First-principles data

GW (G0W0@PBE) run on trigonal Ga1 Lu1 O3 [P3m1], -3.6% isotropic strain within the (0001) plane (remark: doubtful) finished: calculated lowest direct band-gap energy E_dir = 0.351 eV
rev-vdW-DF2 run on orthorhombic Ge1 Pb1 S2 [Pmc21], -1% uniaxial deformation along [100] finished: calculated lowest direct band-gap energy E_dir = 1.260 eV